Compound & Case & Theory & Remark & Result \\
\hline
gas-phase protolysis Co(tmeda)Cl2 + CH3CH(CH3)OH → Co(CH3CH(CH3)O)(tmeda)Cl + HCl & tmeda: tetramethylethylenediamine & collision-limit rate theory on ωB97M-V//ωB97X-D3(BJ) & this method missed its lab check on rates; no saddle was found, and the real rate may be far lower & upper bound on log₁₀(k$_∞$/k$_{coll}$) at 100 °C -14.2; upper bound on log₁₀(k$_∞$/k$_{coll}$) at 200 °C -11.7; upper bound on log₁₀(k$_∞$/k$_{coll}$) at 300 °C -10.0; upper bound on log₁₀(k$_∞$/k$_{coll}$) at 400 °C -8.9 \\
gas-phase ligand exchange Co(tmeda)Cl2 + Al(C2H5)3 → Co(tmeda)(C2H5)Cl + Al(C2H5)2Cl & tmeda: tetramethylethylenediamine & collision-limit rate theory on ωB97M-V//ωB97X-D3(BJ) & not checked against measurements; no saddle was found, and the real rate may be far lower; a second search found a slower path, over a saddle & upper bound on log₁₀(k$_∞$/k$_{coll}$) at 100 °C -3.4; upper bound on log₁₀(k$_∞$/k$_{coll}$) at 200 °C -2.6; upper bound on log₁₀(k$_∞$/k$_{coll}$) at 300 °C -2.1; upper bound on log₁₀(k$_∞$/k$_{coll}$) at 400 °C -1.7 \\
gas-phase conversion of MoOCl$_3$ to MoO(OOH)Cl$_2$ via protonolysis by H$_2$O$_2$ with release of HCl & - & collision-limit rate theory on ωB97M-V//ωB97X-D3(BJ) & this method missed its lab check on rates; no saddle was found, and the real rate may be far lower; a second search found a slower path, over a saddle & upper bound on log₁₀(k$_∞$/k$_{coll}$) at 200 °C -0.1; upper bound on log₁₀(k$_∞$/k$_{coll}$) at 300 °C -0.2; upper bound on log₁₀(k$_∞$/k$_{coll}$) at 400 °C -0.3 \\
HfH$_3$Cl + SiH$_4$ → HfH$_4$ + SiH$_3$Cl (gas-phase ligand exchange) & - & collision-limit rate theory on ωB97M-V//ωB97X-D3(BJ) & not checked against measurements; no saddle was found, and the real rate may be far lower & upper bound on log₁₀(k$_∞$/k$_{coll}$) at 100 °C -19.2; upper bound on log₁₀(k$_∞$/k$_{coll}$) at 200 °C -15.2; upper bound on log₁₀(k$_∞$/k$_{coll}$) at 300 °C -12.5; upper bound on log₁₀(k$_∞$/k$_{coll}$) at 400 °C -10.7 \\
gas-phase abstraction SiH(N(CH3)2)3 + Br → Si(N(CH3)2)3 + HBr & - & collision-limit rate theory on ωB97M-V//ωB97X-D3(BJ) & no saddle was found, and the real rate may be far lower & upper bound on log₁₀(k$_∞$/k$_{coll}$) at 100 °C -3.7; upper bound on log₁₀(k$_∞$/k$_{coll}$) at 200 °C -2.5; upper bound on log₁₀(k$_∞$/k$_{coll}$) at 300 °C -1.7; upper bound on log₁₀(k$_∞$/k$_{coll}$) at 400 °C -1.2 \\
gas-phase conversion of NbH$_3$Cl$_2$ to NbH$_4$Cl via protonolysis by H$_2$ with release of HCl & - & collision-limit rate theory on ωB97M-V//ωB97X-D3(BJ) & this method missed its lab check on rates; no saddle was found, and the real rate may be far lower & upper bound on log₁₀(k$_∞$/k$_{coll}$) at 100 °C -26.1; upper bound on log₁₀(k$_∞$/k$_{coll}$) at 200 °C -20.4; upper bound on log₁₀(k$_∞$/k$_{coll}$) at 300 °C -16.6; upper bound on log₁₀(k$_∞$/k$_{coll}$) at 400 °C -14.0 \\
Ni(CH$_2$CHCH$_2$)$_2$ + Ga(CH$_3$)$_3$ → Ni(CH$_2$CHCH$_2$)(CH$_3$) + Ga(CH$_2$CHCH$_2$)(CH$_3$)$_2$ (gas-phase ligand exchange) & - & collision-limit rate theory on ωB97M-V//ωB97X-D3(BJ) & not checked against measurements; no saddle was found, and the real rate may be far lower & upper bound on log₁₀(k$_∞$/k$_{coll}$) at 100 °C -18.0; upper bound on log₁₀(k$_∞$/k$_{coll}$) at 200 °C -13.7; upper bound on log₁₀(k$_∞$/k$_{coll}$) at 300 °C -11.0; upper bound on log₁₀(k$_∞$/k$_{coll}$) at 400 °C -9.0 \\